{"compound": "Mg4Co3IrSn4", "space_group": "I-42m", "method": "MACE-MPA-0 (machine-learned potential)", "E_f [eV/atom]": -0.17}
{"compound": "intermetallic Sr₄In₂Ga(101̄1)", "space_group": "R3̄m, No. 166", "system": "14.3 Å film", "method": "HSE06 hybrid DFT", "calculated band gap [eV]": 0.00}
{"compound": "CdIn₄Sb₄S(112̄0)", "space_group": "R3m, No. 160", "system": "4.5 Å film", "method": "DFT (PBEsol)", "VBM depth below vacuum [eV]": 4.92}
{"compound": "SrTeO₄", "space_group": "P2/c, No. 13", "method": "r2SCAN meta-GGA", "effective mass of electrons [m₀]": 0.54}
{"compound": "LiNbO3-type LiUO₃", "method": "M05-2X", "calculated gap between the highest occupied and lowest unoccupied levels [eV]": 7.909, "max. atomic spin moment ms [μB]": 1.033}
{"compound": "BaCuAsS4", "space_group": "I-4", "method": "DFT-LDA", "remark": "doubtful: it includes the strain energy of another functional's geometry", "E_f [eV/atom]": -0.76}
{"compound": "CsAuSe3", "space_group": "C2/c", "system": "(001) surface, 3.5 Å film", "method": "HSE06+BSE", "binding energy E_bind of the lowest momentum-direct exciton [eV]": 2.298, "lowest optically allowed excitonic transition energy [eV]": 1.056}
{"compound": "Y₈S₇ (yttrium sulfide)", "space_group": "I4/mmm, No. 139", "system": "neutral V_S (site 3 of 3), 30-atom cell", "method": "DFT (PBEsol)", "calculated gap between the highest occupied and lowest unoccupied levels [eV]": 0.000}
{"compound": "chalcopyrite-type CuPN₂", "system": "Cl_N, 1 in 16", "method": "r2SCAN meta-GGA", "calculated maximum gap around the Fermi energy [eV]": 0.976, "calculated gap between the highest occupied and lowest unoccupied levels [eV]": 0.976}
{"compound": "Sc₇Ga₃N₂ (scandium gallium nitride)", "space_group": "Cmmm, No. 65", "system": "neutral Ga_N, 24-atom cell, from the pure elements", "method": "r2SCAN meta-GGA", "defect formation energy [eV]": 6.26}
{"compound": "Hf2Zr4AgAu", "space_group": "P4/mmm", "method": "r2SCAN meta-GGA", "cell volume per atom [Å³/atom]": 21.3}
{"compound": "Ta₂NbIn₂S₆ (tantalum niobium indium sulfide)", "space_group": "C2, No. 5", "system": "neutral V_In, 33-atom cell, from the pure elements", "method": "r2SCAN meta-GGA", "remark": "doubtful: the cells may differ in a second way, such as a distortion that only some of them made, so their differences needn't come from the stated change", "defect formation energy [eV]": 0.40}
{"compound": "SnGeS₃", "space_group": "P2₁/c, No. 14", "system": "2D slab, 2 layers", "method": "optB86b-vdW", "VBM depth below vacuum [eV]": 5.63}
{"compound": "Mg₄CdGeS₄Te₂", "space_group": "Cm, No. 8", "method": "PET-MAD-S 1.6 (machine-learned potential)", "E_f [eV/atom]": -1.06}
{"compound": "AgZnPS4", "space_group": "I-4", "system": "Si substituting for P, 1 in 5", "method": "DFT (PBEsol)", "substitution energy E_sub [eV]": -0.42}
{"compound": "B2 CoGa", "space_group": "Pm-3m", "system": "Ge substituting for Co, 1 in 16", "method": "MS-PBEl", "remark": "doubtful: it includes the strain energy of another functional's geometry", "substitution energy E_sub [eV]": 1.81}
{"compound": "LaBiO₃ (lanthanum bismuth oxide)", "space_group": "P2₁/c, No. 14", "system": "(010) slab, 9.5 Å film", "method": "HSE06 hybrid DFT", "CBM depth below vacuum [eV]": 1.64}
{"compound": "KScSe₂ (potassium scandium selenide)", "space_group": "R3m, No. 160", "system": "(112̄0) slab, 9.8 Å film", "method": "HSE06 hybrid DFT", "calculated band gap [eV]": 2.44}
{"compound": "intermetallic La₃Bi₇(100)", "space_group": "Cmmm, No. 65", "system": "9.7 Å film", "method": "HISS", "calculated band gap [eV]": 0.00}
{"compound": "In₂Al₂N₃P", "space_group": "P3m1, No. 156", "system": "neutral P_In (4-fold site), 32-atom cell, from the pure elements", "method": "r2SCAN+SOC", "defect formation energy [eV]": -1.84}
{"compound": "SnSi₃ (tin silicide)", "space_group": "P3m1, No. 156", "system": "neutral V_Sn (site 2 of 3), 36-atom cell, Si-rich", "method": "r2SCAN+rVV10", "defect formation energy [eV]": 3.30}
{"compound": "intermetallic Mg₃ZnAl(110)", "space_group": "C2/m, No. 12", "system": "12.5 Å film", "method": "r2SCAN+D3(BJ)", "surface formation energy [J/m2]": 0.92}
{"compound": "InAl₅P₆ (indium aluminum phosphide)", "space_group": "C222, No. 21", "system": "Si_P (next to 3 Al and 1 In), 1 in 12", "method": "r2SCAN meta-GGA", "lattice parameter a [angstrom]": 5.519, "cell parameter along the b axis [angstrom]": 16.90, "c lattice constant [angstrom]": 5.522, "mean dopant–neighbour distance over the 4 closest atoms [angstrom]": 2.472, "ΔV_atom/V_atom [%]": 0.986}
{"compound": "In₆Ga₂PtO₈ (indium gallium platinum oxide)", "space_group": "Fm3̄m, No. 225", "system": "Co_In, 1 in 12", "method": "r2SCAN+rVV10", "remark": "doubtful: it includes the strain energy of another functional's geometry", "substitution energy E_sub [eV]": 2.31}